DFT results

With HSE06 ΔSCF on r2SCAN+rVV10 geometries, we obtain for a surface Zr atom (bonded to 6 O, and to O of the adsorbate; 1.1 Å below the adsorbate-free surface's top heavy atom; one of 2 alike) beside the adsorbed product of the step MoO2Cl2 → MoO2Cl* + Cl* on clean m-ZrO2(-111) (coverage 0.75 per nm²) (remark: its lab check passed, but had no case like this; the product may have lower forms; less sure for a transition metal in a compound) a core-level Zr 3d5/2 binding-energy shift (relative to the substrate's own line) of -0.08 eV.